Pt3Cd (space group Pm-3m, no. 221), (001) plane strained biaxially by +1.6%
functional: GAM
remark: without LO-TO splitting
highest optical phonon frequency at Γ: 189 cm⁻¹